Computed values

Crystal & Space group & Method & Result & observed \\
\hline
CsCl-type cesium hydride & Pm$\bar{3}$m, No. 221 & r²SCAN & mass density 4.01 g/cc; energy relative to competing phases 15 meV/atom; cohesive energy 1.75 eV/atom & CsH (B1, Fm-3m): density 3.4 g/cm³; CsH (Fm-3m): cohesive energy 82.7 kcal/mol (298 K) \\
AgWO$_{3}$(OH)·H$_{2}$O & P2$_{1}$, No. 4 & r2SCAN+rVV10 & mass density 6.32 g/cc; energy relative to competing phases 36 meV/atom; cohesive energy 4.70 eV/atom & - \\
Th$_{3}$Ru & Pnma, No. 62 & r²SCAN & mass density 11.67 g/cc; energy relative to competing phases 35 meV/atom; cohesive energy 6.34 eV/atom; electronic density of states at the Fermi level N(E$_{F}$) 1.01 per eV per atom & - \\
thallium(I) nitrate & R3m, No. 160 & r²SCAN & mass density 5.32 g/cc; energy relative to competing phases 11 meV/atom; cohesive energy 3.66 eV/atom & TlNO3 (orthorhombic, Pnma): density 5.56 g/cm³ (single crystal) \\
RbSCN & R3m & r2SCAN+rVV10 & mass density 2.53 g/cc; energy relative to competing phases 87 meV/atom; cohesive energy 4.58 eV/atom & - \\
CaNi$_{2}$SiP & I4mm, No. 107 & r²SCAN & mass density 4.95 g/cc; energy relative to competing phases 25 meV/atom; cohesive energy 4.70 eV/atom; electronic density of states at the Fermi level N(E$_{F}$) 0.58 per eV per atom & - \\
AgC2N3 & P3121 & r2SCAN+rVV10 & mass density 3.60 g/cc; energy relative to competing phases 411 meV/atom; cohesive energy 5.11 eV/atom & - \\
YNiAlSi & Cmcm & r²SCAN & mass density 4.91 g/cc; energy relative to competing phases 18 meV/atom; cohesive energy 5.03 eV/atom; electronic density of states at the Fermi level N(E$_{F}$) 0.52 per eV per atom & - \\
Ni$_{2}$BeSi & P4/mmm, No. 123 & r²SCAN & mass density 6.53 g/cc; cohesive energy 4.88 eV/atom; electronic density of states at the Fermi level N(E$_{F}$) 0.408 per eV per atom & - \\
indium monosulfide & Pnnm, No. 58 & r²SCAN & mass density 4.91 g/cc; energy relative to competing phases -37 meV/atom; cohesive energy 3.38 eV/atom & density 5.18 g/cm³ \\
Lu2AgCuTe4 & #10 & r2SCAN+rVV10 & mass density 7.66 g/cc; energy relative to competing phases 24 meV/atom; cohesive energy 4.28 eV/atom & - \\
SO$_{4}$Cl$_{2}$ & C2, No. 5 & vdW-DF3-opt2 & mass density 2.12 g/cc; energy relative to competing phases 95 meV/atom & - \\
NiGeS & Pmn2$_{1}$, No. 31 & r²SCAN & mass density 5.97 g/cc; cohesive energy 4.24 eV/atom; electronic density of states at the Fermi level N(E$_{F}$) 0.141 per eV per atom & - \\
Na$_{2}$Zn(CO$_{3}$)$_{2}$ & R$\bar{3}$, No. 148 & r²SCAN & mass density 3.37 g/cc; energy relative to competing phases 2 meV/atom; cohesive energy 5.00 eV/atom & - \\
quicklime & - & r²SCAN & mass density 3.38 g/cc; cohesive energy 5.68 eV/atom & density 3.35 g/cm³ (halite, calculated from molar volume), cohesive energy 1062.1 kJ/mol, or 5.504 eV per atom (atomization enthalpy from thermochemical formation enthalpies) \\
CaGa$_{2}$F$_{6}$ & R$\bar{3}$, No. 148 & r²SCAN & mass density 2.58 g/cc; cohesive energy 4.53 eV/atom & - \\
NaGeTaO5 & C2/c & r²SCAN & mass density 5.77 g/cc; energy relative to competing phases -10 meV/atom; cohesive energy 5.89 eV/atom & - \\
GaTeI & Pnnm, No. 58 & r2SCAN+D4 & mass density 5.06 g/cc; energy relative to competing phases -29 meV/atom & GaTeI (phase not stated): density 4.75 g/cm³ \\
ScSb & P63/mmc & r²SCAN & mass density 5.38 g/cc; electronic density of states at the Fermi level N(E$_{F}$) 0.15 per eV per atom & - \\
Y3Si3F2 & Cmcm & r2SCAN+rVV10 & mass density 4.55 g/cc; energy relative to competing phases 87 meV/atom; cohesive energy 5.64 eV/atom; electronic density of states at the Fermi level N(E$_{F}$) 0.34 per eV per atom & - \\
RaPb$_{2}$Cl$_{6}$ & P$\bar{3}$m1, No. 164 & r2SCAN+rVV10 & mass density 5.20 g/cc; energy relative to competing phases 40 meV/atom; cohesive energy 3.68 eV/atom & - \\
Ge$_{3}$(BO$_{3}$)N$_{3}$ & P6$_{3}$/m, No. 176 & r²SCAN & mass density 4.29 g/cc; cohesive energy 5.16 eV/atom & - \\
BaZnGaPb$_{2}$ & I4mm, No. 107 & r²SCAN & mass density 8.13 g/cc; energy relative to competing phases 30 meV/atom; cohesive energy 2.81 eV/atom; electronic density of states at the Fermi level N(E$_{F}$) 0.27 per eV per atom & - \\
Y$_{4}$N$_{2}$S$_{3}$ & R$\bar{3}$m, No. 166 & r²SCAN & mass density 4.36 g/cc; energy relative to competing phases 235 meV/atom; cohesive energy 5.88 eV/atom; electronic density of states at the Fermi level N(E$_{F}$) 0.35 per eV per atom & - \\
CaTiF6 & R-3 & r²SCAN & mass density 2.57 g/cc; cohesive energy 5.42 eV/atom & - \\
NaReN$_{2}$ & P2$_{1}$/m, No. 11 & r²SCAN & mass density 9.15 g/cc; energy relative to competing phases 233 meV/atom; cohesive energy 4.81 eV/atom; electronic density of states at the Fermi level N(E$_{F}$) 0.19 per eV per atom & - \\
Ti$_{2}$Mo$_{3}$S$_{10}$ & Cm, No. 8 & r²SCAN & mass density 4.06 g/cc; energy relative to competing phases 144 meV/atom; cohesive energy 4.75 eV/atom; electronic density of states at the Fermi level N(E$_{F}$) 0.42 per eV per atom & - \\
Sr$_{2}$GaSnN & P2$_{1}$/m, No. 11 & r2SCAN+rVV10 & mass density 4.96 g/cc; energy relative to competing phases -13 meV/atom; cohesive energy 3.85 eV/atom; electronic density of states at the Fermi level N(E$_{F}$) 0.06 per eV per atom & - \\
HfGeSi & Cmcm, No. 63 & r²SCAN & mass density 9.08 g/cc; energy relative to competing phases 57 meV/atom; cohesive energy 5.51 eV/atom; electronic density of states at the Fermi level N(E$_{F}$) 0.26 per eV per atom & - \\
Na$_{2}$NiSe$_{2}$ & Cmc2$_{1}$, No. 36 & r²SCAN & mass density 4.11 g/cc; energy relative to competing phases 14 meV/atom; cohesive energy 3.25 eV/atom & - \\
lithium scandium pyrophosphate & P2$_{1}$, No. 4 & r²SCAN & mass density 2.72 g/cc; energy relative to competing phases -6 meV/atom; cohesive energy 5.78 eV/atom & - \\
Rb$_{3}$TlCl$_{4}$ & P4/mmm, No. 123 & r2SCAN+rVV10 & mass density 4.35 g/cc; energy relative to competing phases 2 meV/atom; cohesive energy 3.27 eV/atom & - \\